Computed values

Calculations on the gas-phase dissociation TiCl(OMe)3 → TiCl(OMe)2 + OCH3 with r2SCAN-D4//ωB97X-D3(BJ) (remark: not checked against measurements) yield a bond dissociation energy D_0 of 4.09 eV.
With r²SCAN, we obtain for an In atom (bonded to 5 O; to 6 O without the defect; 2.15 Å from the defect) at an O vacancy (charge 0; the missing O was bonded to 1 In, 1 Ga and 2 Zn; nearest metals Ga at 1.5 Å, Zn at 1.5 Å, In at 2.2 Å, Zn at 2.5 Å and Zn at 3.6 Å) in amorphous InGaZnO4 generated with a cooling rate of 3 K/ps (remark: not checked against measurements; a learned potential made the glass; with the core hole its sign may differ) an In 1s BE shift (initial state only) vs. mean In BE of the defect-free film of 0.03 eV and an In 1s binding energy shift in the initial-state approximation, relative to the same atom without the defect of 0.43 eV.
With r²SCAN, we obtain for a Zn atom (bonded to 4 O; 3.83 Å from the defect) at an O vacancy holding two H (charge 0; as two H on metals; the missing O was bonded to 4 Zn; nearest metals Zn at 1.9 Å, Zn at 2.0 Å, Zn at 2.1 Å, Zn at 2.1 Å and Zn at 3.7 Å) in amorphous phase of In-Ga-Zn-O with 1:1:4 cation stoichiometry (remark: such values missed their lab check; a learned potential made the glass; includes a lasting rearrangement of the glass) a C_Q(⁶⁷Zn) of 21.3 MHz and an electric field gradient asymmetry parameter of 0.70.
Calculations on the gas-phase reaction SeH(OEt) → SeH(OH) + C2H4 with transition-state theory on ωB97M-V//PBE0-D3(BJ) (remark: not checked against measurements) yield a log10 of the first-order rate coefficient at the high-pressure limit, in s⁻¹, at 200 °C of -14.2, a log10 of the first-order rate coefficient at the high-pressure limit, in s⁻¹, at 300 °C of -9.3 and a log10 of the first-order rate coefficient at the high-pressure limit, in s⁻¹, at 400 °C of -5.8.